First-principles data

cinnabar-type mercury selenide by rev-vdW-DF2 -> median energy of the optical transitions 2.928 eV
chalcopyrite CdSnAs2 (I-42d), +1.5% biaxial strain in the (001) plane by PET-OMat-S (machine-learned potential) -> energy relative to the unstrained cell 2.161 meV/atom, mean in-plane stress, positive in tension 0.827 GPa
Ba2 Bi1 Lu1 O6 (P4/mmm, no. 123), P4/mmm ordered phase, 33% dissimilar pairs by TASK -> density of states within about 0.4 eV of the Fermi level 0.148 states/eV per atom
K2 Li1 Sb1 (Cmcm, no. 63) by optPBE-vdW -> hole mass (harmonic mean over directions) 1.607 m_e, shear modulus (Hill average) 8.77 GPa, Young's modulus (Hill average) 22.11 GPa, Poisson's ratio (Hill average) 0.260, longitudinal speed of sound in a polycrystal 3.359 km/s
ordered Sc4RuZn0.5Cd0.5 (I4/mmm, no. 139), lattice parameters set to Sc8Ru2ZnCu values by DFT (PBEsol) -> calculated band gap 0.00 eV
Al2 As1 Ga2 In2 N5 (C2, no. 5) by PET-MAD-S 1.6 (machine-learned potential) -> elastic Debye temperature 498.6 K
H3 Ni1 (Pm-3m, no. 221) by PBEsol+SOC -> density of states within about 0.2 eV of the Fermi level 0.215 states/eV per atom
L10 PtFe (P4/mmm) by PBEsol+DMFT (remark: not the ground state) -> calculated band gap 0.00 eV